{"formula": "ordered Hf₀.₅Zr₀.₅O₂", "sg": "Pc", "case": "Ga_Hf-Y_Zr pair, polar orthorhombic phase, Hf and Zr in alternate (001) planes, charge -1, spin 1/2, about C1 symmetry, nucleus: O with 1 Hf at 2.04 Å, 1 Ga at 2.06 Å and 1 Zr at 2.19 Å, 2.58 Å from the atom with the most spin", "xc": "HSE", "remark": "this charge is never the stable one", "isotropic part of the ¹⁷O hyperfine tensor [MHz]": -14.0, "¹⁷O dipolar hyperfine coupling T (A∥ = a_iso + 2T) [MHz]": -12.3, "eQV_zz/h at the ¹⁷O nucleus [MHz]": -2.10, "EFG asymmetry parameter η": 0.38, "atomic spin population (Voronoi partitioning) [electrons]": 0.069, "l = 0 projected spin population in the atom's PAW sphere [electrons]": 0.002}
{"formula": "SnO2 (P42/mnm) with Se on 3.12% of the O sites (1.7×10²¹ cm⁻³)", "case": "periodic array of neutral dopants, at the undoped r2SCAN lattice, site symmetry m, no spin-orbit coupling", "xc": "r²SCAN", "remark": "not checked against measurements; another form is close in energy, and other methods may prefer it", "number of delocalized host-band carriers per dopant atom": 0.00}
{"formula": "the reaction HI* → H* + I* on Mo(110) precovered with 1.7 PhEt per nm²", "case": "1.75 nm² cell, PhEt: ethylbenzene", "xc": "r²SCAN+rVV10//rev-vdW-DF2", "remark": "the same calculation in rev-vdW-DF2 missed its lab check on clean surfaces' barriers; the search may have missed a lower arrangement of the layer; the clean surface was searched harder than the layer; the saddle is mainly another motion than the bond's breaking; the clean surface's cell may differ in width; the clean surface's value is doubtful", "change in transition-state energy from the clean surface, with both energies relative to the gas [eV]": 0.09}
{"formula": "near-interfacial V_O in an amorphous HfO₂/Al₂O₃ bilayer, both layers amorphous", "case": "z = 3.0 Å into a-Al₂O₃ (z = 0 at interface 1), bonding neighbors: 3 Al", "xc": "HSE", "remark": "one site in one model; a metastable level; the glass itself may hold the carrier; not converged with the cell's size; a lower structure may be missing; this method missed its lab check", "+2/+1 CTL referenced to the VBM of amorphous HfO₂ [eV]": 4.73, "conduction band minimum of amorphous HfO₂ minus the (+2/+1) charge transition level [eV]": 0.82, "+2/+1 CTL referenced to the VBM of amorphous Al₂O₃ [eV]": 4.77, "conduction band minimum of amorphous Al₂O₃ minus the (+2/+1) charge transition level [eV]": 0.67}
{"formula": "the gas-phase ligand exchange Ni(C2H5)Cl + Zn(C2H5)2 → Ni(C2H5)2 + Zn(C2H5)Cl", "xc": "ωB97M-V//ωB97X-D3(BJ)", "remark": "not checked against measurements", "enthalpy of reaction at 298 K [kJ/mol]": -37.2, "Gibbs free energy change for the reaction at 100 °C and 1 bar [kJ/mol]": -26.6, "Gibbs free energy change for the reaction at 200 °C and 1 bar [kJ/mol]": -24.3, "Gibbs free energy change for the reaction at 300 °C and 1 bar [kJ/mol]": -22.1, "Gibbs free energy change for the reaction at 400 °C and 1 bar [kJ/mol]": -20.0}
{"formula": "bare Cu(100)", "case": "ordered monolayer of the amine C10H6F17N (R-NH2 → RNH2*, R = 1H,1H,2H,2H-perfluorodecyl)", "xc": "optB88-vdW on rev-vdW-DF2 geometries", "remark": "this kind of calculation missed its lab check", "most favourable monolayer density in terms of energy per molecule (of 2.25, 2.63 and 3.16) [molecules/nm²]": 3.16}
{"formula": "cubic Y2O3", "sg": "Ia-3", "case": "Mn on Y's site, on the Y site with 6 O neighbours at a mean 2.28 Å, net spin 3 μB at charge +1 and 4 μB at charge 0", "xc": "HISS", "remark": "this method missed its lab check", "(+/0) CTL above the VBM [eV]": 2.11, "donor ionization energy (+/0) [eV]": 4.31}
{"formula": "HfO2", "sg": "Pca21", "case": "Al on Hf's site next to Ti on Hf's site, in its lowest form at each charge", "xc": "r²SCAN", "remark": "not checked against measurements", "lowest eigenvalue of the elastic dipole tensor in charge state -1, with the Fermi level at the VBM (positive for lattice expansion) [eV]": -15.0, "intermediate principal value of the force dipole tensor (elastic dipole, positive for dilation of the crystal) in the -1 charge state, EF at the valence band top [eV]": -5.5, "highest elastic dipole principal value for the defect with charge -1, Fermi level at the top of the valence band (expansion positive) [eV]": 0.2}
{"formula": "bulk GaSb (F-43m) in which 1.56% of the gallium sites are occupied by zinc (impurity density 2.7×10²⁰ cm⁻³)", "case": "periodic doping, neutral charge state, lattice vectors held at pristine r2SCAN+rVV10 values, SOC off", "xc": "TASK on r²SCAN geometries", "remark": "the same calculation in HSE06 missed its lab check", "optical bandgap increase with EF lowered rigidly in the undoped host bands to give the same hole count [eV]": 0.322, "rigid-band optical mass of the undoped host at the same hole density [m_0]": 0.293, "unscreened plasma energy of the undoped host in the rigid-band approximation at the same hole concentration [eV]": 1.14}
{"formula": "AuAl₂", "sg": "Fm3̄m", "case": "Re_Au", "xc": "PBEsol on r²SCAN geometries", "remark": "not checked against measurements", "heat of solution of rhenium (references: bulk Re and bulk Au) [eV]": 2.23}
{"formula": "SiO₂ glass with six Si atoms per OH group (represented by Si₃₆O₇₅H₆)", "case": "one NO molecule", "xc": "rev-vdW-DF2 on r²SCAN+rVV10 geometries", "remark": "not checked against measurements; the glass is a bond-switching model; the search can miss sites where the gas takes an electron or reacts; in some cells the top is approximate, as no saddle converged, or what the saddle joins is unconfirmed", "median permeation barrier over 5 cells (highest point on the lowest-barrier path through the glass, relative to the free gas) [eV]": 0.52, "5-cell median of the bottleneck energy on the easiest diffusion path through the glass, relative to the most stable site [eV]": 0.80}
{"formula": "Cu(Me-amd) adsorbed on Al-terminated θ-CuAl2(001) precovered with 15.7 Al per nm²", "case": "1.46 nm² cell, Me-amd: N,N'-dimethylacetamidinate", "xc": "rev-vdW-DF2", "remark": "the surface itself rearranges; an adsorbed state may be short-lived", "sum of net atomic Bader charges over the adsorbate [e]": -1.85, "work function change upon adsorption, ΔΦ [eV]": -0.73, "highest unscaled harmonic adsorbate frequency ω_max [cm^-1]": 3078}
{"formula": "pristine Ta(110)", "case": "Si atom (in C4H12NSi; bonded to N and 2 C, and to 3 Ta of the surface) of reacted SiMe2(NMe2)2 (split into C4H12NSi (on Ta), C2H5N (on Ta) and H (on Ta)), adsorption density 0.81 nm⁻²", "xc": "RPBE ΔSCF on r²SCAN+rVV10 geometries", "remark": "not checked against measurements; other products may be lower", "core-level Si 2p3/2 binding-energy shift (relative to Si bonded to 2 N and 2 C in gaseous SiMe2(NMe2)2, after adding the adsorbate-free surface's work function) [eV]": -0.98}
{"formula": "OH-terminated bixbyite In₂O₃(111) with a bridging OH density of 3.4 nm⁻²", "case": "C atom (in C2H6InO3; bonded to 3 H and In) of the adsorbed product of the step O-InMe2* + O3 → O-InMe(CH2-OOOH)* (earlier: InMe3 binds at O-H and loses Me as CH4), adsorption density 0.56 nm⁻²", "xc": "PBEsol ΔSCF on r²SCAN+rVV10 geometries", "remark": "not checked against measurements; the product may have lower forms", "C 1s binding energy shift with respect to C bound to 3 H and one In in gaseous trimethylindium [eV]": -0.59}
{"formula": "anatase-type TiO₂ with Ti-site co-doping by 2 La and 1 W per 16 formula units", "case": "lowest-energy config. found, stress = 0, SG P1, ideal anatase axes, a ≤ b, single domain, const. strain, T = 0 K", "xc": "r²SCAN+rVV10 with PBEsol's Born charges and ε∞", "remark": "this method missed its lab check; the cell is polar, so this may be a frozen ferroelectric's response", "dielectric constant along b between fields of ±1 MV/cm": 52.5, "b-axis induced polarization at E = 1 MV/cm (stiffer bias polarity) [μC/cm²]": 4.44, "stored energy density at 1 MV/cm along the b axis for the stiffer field polarity [J/cm³]": 2.19, "electric-field-induced polarisation under 1 MV/cm in the more polarisable sense of the b axis [μC/cm²]": 4.68, "energy stored per unit volume in a 1 MV/cm field along the softer of the ±b directions [J/cm³]": 2.33}
{"formula": "m-ZrO₂", "case": "N_O-Si_Zr pair, charge +2, spin 1/2, on the O site with 3 Zr at a mean 2.09 Å, about C1 symmetry, nucleus: O with 1 N at 1.36 Å and 2 Zr at 2.08 to 2.20 Å, 1.36 Å from the atom with the most spin", "xc": "HSE", "p-projected spin magnetization within the atom's PAW sphere [electrons]": 0.132}